ZnAuPtPd2 (Cmcm) / vdW-DF-C09 / DOS within ~0.2 eV of E_F: 0.602 states/eV per atom